DFT results

PET-MAD-S 1.6+D3(BJ) (machine-learned potential) run on Cd₅S₂Se₃(11-20) surface (R3m), film thickness 6.3 Å finished: surface energy σ = 0.55 J m⁻²